Simulation summary

compound, symmetry, system, functional, remark, formation energy [eV]
BNaPt3, "P6/mmm, No. 191", "neutral native B interstitial (B_i), 30-atom supercell, elemental reference states", DFT (PBE), doubtful: it includes the strain energy of another functional's geometry, 0.09
GeN4Si2, "P21/m, No. 11", "neutral N-site vacancy (V_N) (site 3 of 4), 28-atom supercell, elemental reference states", MACE-MPA-0 (machine-learned potential), -, 4.64
NbO10Ta2V, "Pm, No. 6", "neutral Nb antisite on the Ta site (Nb_Ta) (site 1 of 2), 28-atom supercell, elemental reference states", PET-OMAD-S (machine-learned potential), -, 0.55
CN3Ti2Zr2, "R3m, No. 160", "neutral Zr antisite on the Ti site (Zr_Ti) (next to 3 C and 3 N), 32-atom supercell, elemental reference states", DFT (r2SCAN), -, 0.13
BrN3SnTi2, "P4/mmm, No. 123", "neutral N-site vacancy (V_N) (6-fold site), 28-atom supercell, elemental reference states", DFT (PBE), doubtful: it includes the strain energy of another functional's geometry, 0.50
I6LiNaO16, "P-4, No. 81", "neutral O-site vacancy (V_O) (site 4 of 4), 24-atom supercell, elemental reference states", DFT (r2SCAN), doubtful: it includes the strain energy of another functional's geometry, 2.06
Co, "Fm-3m, No. 225", "neutral native Co interstitial (Co_i), 27-atom supercell, elemental reference states", MEAM (force field), -, 4.28
Mo3Se8W, "P-6m2, No. 187", "neutral F at an interstitial site (F_i), 36-atom supercell, elemental reference states", PBE+D3(BJ), -, 1.61